With PBEsol on HSE06 geometries, we obtain for an interstitial Cu atom neighboring a substitutional Mg impurity at the Al site in alpha-Al2O3 (charge +1, spin 1/2, about C1 symmetry, nucleus: O with 3 Al at 1.87 to 2.08 Å, 1 Cu at 1.94 Å and 1 Mg at 2.08 Å, 1.94 Å from the atom with the most spin) a ¹⁷O Fermi contact term of -29.3 MHz, an A_dip(¹⁷O) (A∥ = A_iso + 2A_dip) of -18.7 MHz and a net unpaired spin inside the atomic Voronoi polyhedron of 0.107 electrons. With DD-PBE0 on HSE06 geometries, we obtain for a substitutional Tc impurity at the Zr site in monoclinic ZrO2 [P21/c, #14] (charge 0, spin 3/2, about C1 symmetry, nucleus: O with 1 Tc at 1.97 Å and 2 Zr at 2.09 to 2.11 Å, 1.97 Å from the atom with the most spin) a ¹⁷O Fermi contact term of -1.17 MHz, an A_dip(¹⁷O) (A∥ = A_iso + 2A_dip) of 2.92 MHz, a ¹⁷O quadrupolar coupling constant CQ of -3.08 MHz and a net unpaired spin inside the atomic Voronoi polyhedron of 0.076 electrons. With DD-PBE0 on HSE06 geometries, we obtain for a substitutional Si impurity at the Hf site neighboring a substitutional Mg impurity at the Hf site in ferroelectric orthorhombic HfO2 (charge -1, spin 1/2, about C1 symmetry, nucleus: O with 1 Si at 1.89 Å and 2 Hf at 2.09 to 2.21 Å, 2.19 Å from the atom with the most spin) (remark: this charge is never the stable one; the electron may be partly the host's own) a ¹⁷O Fermi contact term of -53.6 MHz, an A_dip(¹⁷O) (A∥ = A_iso + 2A_dip) of -42.4 MHz, a ¹⁷O quadrupolar coupling constant CQ of -3.18 MHz and a net unpaired spin inside the atomic Voronoi polyhedron of 0.249 electrons.